Computed values

According to r2SCAN+rVV10, a surface O atom (bonded to Hf, and to Zr of the adsorbate; 0.3 Å above the adsorbate-free surface's top heavy atom) beside the adsorbed product of the step O-H* + O-Zr(C5H5)(NMe2)2* → (O)2Zr(C5H5)(NMe2)* + HNMe2 (earlier: ZrCp(NMe2)3 binds at O-H and loses NMe2 as HNMe2) on OH-terminated m-HfO2(-111) (terminal OH: 2.3 nm⁻², bridging OH: 2.3 nm⁻²) (surface coverage 0.76 nm⁻²) (remark: the product may have lower forms) has a d(O–Hf) of 2.01 angstrom and an interatomic distance of the O-Zr bond (substrate to adsorbate) of 1.93 angstrom.